a-In–Ga–Zn–O with cation ratio In:Ga:Zn = 5:1:6, Zn atom (bonded to 4 O; 3.89 Å from the defect) at interstitial H (charge -1; as H on metal; nearest metals Zn at 1.6 Å, In at 2.0 Å, In at 3.3 Å, In at 3.3 Å and Zn at 3.4 Å)
functional: r²SCAN
remark: not checked against measurements; a learned potential made the glass; usually not the lowest form at this charge; without the cell's charged background, about 0.2 eV higher per unit of positive charge; with the core hole its sign may differ
initial-state chemical shift of the Zn 1s binding energy from its mean in the defect-free film: 0.16 eV
Zn 1s binding energy shift without final-state effects, relative to the same atom in the absence of the defect: 0.02 eV